First-principles data

amorphous Si3N4 with 4.3 F and 4.3 NH per nm², etch step (*N)3SiF + FNO(g) → (*N)2SiF2 + *N(NO) (FNO breaking the Si-N back bond), at the Si that starts bonded to F at 1.58, N at 1.73, N at 1.77 and N at 1.80 Å, whose 1.77 Å bond breaks, 1.16 nm² cell | RPBE//r²SCAN+rVV10 (remark: r2SCAN+rVV10 missed its lab check on barriers; a lower path may exist; its edge-sharing tetrahedra may be unusually reactive; one patch of a glass that a learned potential made; one site of one small amorphous model; the saddle may be that of another motion; the surface is metastable, as it has a lower form) | activation energy Ea with respect to the adsorbed reactant state 0.83 eV | relative TS energy (separated reactants = 0) 0.81 eV | back-reaction barrier 0.96 eV
α-cristobalite SiO2(101) at a hydroxyl coverage of 4.9 nm⁻² (one OH per silanol Si), reaction In-O-H* + Sn(NMe2)4 → In-O-Sn(NMe2)3* + HNMe2 (next cycle's ligand exchange; following O-H* + InMe3 → O-InMe2* + CH4 and then O-InMe2* + H2O → O-InMe(OH)* + CH4 and then O-InMe(OH)* + H2O → O-In(OH)2* + CH4; the grafted In is bonded to one O and one OH of the surface), periodic cell with a 1.63 nm² cross section | rev-vdW-DF2//r²SCAN+rVV10 (remark: r2SCAN+rVV10 missed its lab check on barriers; a barrierless path may exist; a higher saddle may lie on the way; a lower path may exist; the starting surface has a lower form) | reaction barrier with respect to the adsorbed initial state 0.52 eV | relative energy of the TS (separated reactants = 0) -1.50 eV | reverse energy barrier from the product state before desorption 0.56 eV | overall energy barrier including desorption (largest rise from any state to a subsequent one) 0.64 eV